compound	theory	result
cubic Ti2C(100) on a B3 AlSb(100) substrate	r²SCAN+rVV10	minimum interfacial distance 2.00 Å; dipole-induced potential shift at the interface -1.10 eV
tetragonal NbP(101) on a rhombohedral Ba2NF(0001) substrate	r²SCAN+rVV10	minimum interfacial distance 2.09 Å; dipole-induced potential shift at the interface 1.89 eV
tetragonal TaO2(110) on a trigonal Cs2PtC2(10-10) substrate	r²SCAN+rVV10	minimum interfacial distance 2.93 Å; dipole-induced potential shift at the interface 2.47 eV
CsCl-type TbMg(110) on a cubic PbSe(110) substrate	r²SCAN+rVV10	minimum interfacial distance 2.58 Å; dipole-induced potential shift at the interface -0.434 eV
orthorhombic V3B4(001) on a rhombohedral RbLuS2(10-14) substrate	r²SCAN+rVV10	minimum interfacial distance 2.37 Å; dipole-induced potential shift at the interface 1.55 eV
face-centered cubic Pd(110) on a bixbyite Gd2O3(110) substrate	r²SCAN+rVV10	minimum interfacial distance 2.04 Å; dipole-induced potential shift at the interface 2.19 eV
hexagonal Ta2AlC(0001) on a tetragonal AgGaSe2(103) substrate	r²SCAN+rVV10	minimum interfacial distance 2.53 Å; dipole-induced potential shift at the interface 0.0473 eV
Pnma Co2Si(001) on Pmc21 ScAlN2(100) [wurtzite (11-20)]	r²SCAN+rVV10	minimum interfacial distance 1.82 Å; dipole-induced potential shift at the interface 0.327 eV
P63/mmc Ti3Al(10-10) on C2/m Al2O3(100)	r²SCAN+rVV10	minimum interfacial distance 2.07 Å; dipole-induced potential shift at the interface 0.268 eV
orthorhombic Hf3AlN(021) on a tetragonal AgAlS2(101) substrate	r²SCAN+rVV10	minimum interfacial distance 2.50 Å; dipole-induced potential shift at the interface 0.0421 eV
cubic YH2(111) on a trigonal PtS2(0001) substrate	r²SCAN+rVV10	minimum interfacial distance 2.83 Å; dipole-induced potential shift at the interface -2.27 eV
hexagonal LiPd(0001) on a rhombohedral B(10-11) substrate, lattice match 2	r²SCAN+rVV10	minimum interfacial distance 2.06 Å